GGA-PBEsol gives Ga3N2P (C2) an E_f of -0.40 eV per atom.
WC predicts that the (010) facet of MgBe2S3 (magnesium beryllium sulfide) (Cc) (5.5 Å slab) (remark: doubtful: it includes the strain energy of another functional's geometry) has an E_surf of 0.83 J/m².
HSE gives the point defect K_Ca (6-fold site) in Ca4PdO6 (calcium palladium oxide) (R-3c) (1 out of 16) (remark: doubtful: it includes the strain energy of another functional's geometry) a substitutional energy of 6.28 eV.
HISS predicts that the (001) surface of CaIrGa4 (Pmma) (6.9 Å film) has a work function Φ of 3.51 eV.
r2SCAN+SOC predicts that VSiSb (100) (P4/nmm) (3.5 Å slab) has an ionization potential (IP) of 4.55 eV.
GGA-PBEsol predicts that the neutral point defect Zr_Ta (site 1 of 3) in ZrTaC2 (zirconium tantalum carbide) (P3m1) (36-atom supercell, referenced to the pure elements) has a defect formation enthalpy ΔH_f of -0.53 eV.
MS0 predicts that Hf6TiN7 (hafnium titanium nitride) (I4/mmm) has a density of states N(E) averaged over approximately E_F ± 0.4 eV of 0.324 states/eV per atom.
DFT-LDA predicts that Sr substituting for K in KNa4I5 (Immm) (1 in 5) (remark: doubtful: it includes the strain energy of another functional's geometry) has a substitutional energy of 1.18 eV.
GGA-PBEsol gives the neutral point defect V_S (site 3 of 3) in BeY3CrS7 (beryllium yttrium chromium sulfide) (P63) (24-atom simulation cell) (remark: not the ground state; doubtful: the moment doesn't fit the electron count, so bands are partly filled on this k-mesh) a net μ_spin per cell of 5.632 μ_B and a highest spin moment of any atom of 2.501 μ_B.
HSE predicts that the (100) facet of InGa2Al3P6 (indium gallium aluminum phosphide) (C2) (17.6 Å slab) has a computed smallest direct gap of 1.850 eV.
SOGGA11-X gives the point defect Fe_Li (site 1 of 3) in Li7TaO6 (lithium tantalum oxide) (R3) (1 out of 28) a computed energy gap between occupied and unoccupied states of 3.236 eV, a net μ_spin per cell of 3 μ_B and a highest spin moment of any atom of 2.980 μ_B.
HSEsol predicts that the (100) facet of In4GaN5 (indium gallium nitride) (Imm2) (5.2 Å slab) has an EA of 4.36 eV.